| Formula | Space group | System | Method | Result |
|---|---|---|---|---|
| CuPt-ordered In2AsP | R3m | at 600 K | r2SCAN+rVV10 | lattice thermal conductivity 12 W/(m K); κ_lat without phonon-isotope scattering 12 W/(m K); polycrystalline lattice thermal conductivity (100 nm grain size) 4.8 W/(m K); thermal diffusivity α (lattice only) 7.9 mm²/s; CV per unit volume 1.52 MJ/(m³ K); anharmonic linewidth/frequency (heat-capacity-weighted, %) 1.9 |
| La6TeO12 | R-3 | 300 K | r²SCAN | phonon thermal conductivity along the a axis 4.1 W/(m K); phonon thermal conductivity along b 4.1 W/(m K); lattice thermal conductivity κl in the c direction 5.2 W/(m K) |
| InP3O9 | Cc | 300 K | r²SCAN | lattice thermal conductivity 1.6 W/(m K); κ_lat without phonon-isotope scattering 1.6 W/(m K); polycrystalline lattice thermal conductivity (100 nm grain size) 1.3 W/(m K); thermal diffusivity α (lattice only) 0.82 mm²/s; CV per unit volume 1.95 MJ/(m³ K); anharmonic linewidth/frequency (heat-capacity-weighted, %) 3.2 |
| TiDyO3Cl | C2/m | 300 K | r²SCAN | phonon thermal conductivity along the a axis 3.7 W/(m K); phonon thermal conductivity along b 5.7 W/(m K); lattice thermal conductivity κl in the c direction 2.3 W/(m K) |